Calculated properties

compound	space group	system	method	remark	quadrupole coupling eQVzz/h of ⁴⁷Ti [MHz]
rutile TiO2	P42/mnm	Ta on Ti's site, charge 0, spin 1/2, about C2v symmetry, nucleus: Ti with 6 O at 1.92 to 2.00 Å, 3.56 Å from the atom with the most spin, mean of 2 alike	PBEsol on HSE06 geometries	not checked against measurements; the defect's images may have set the spin's place	-12.0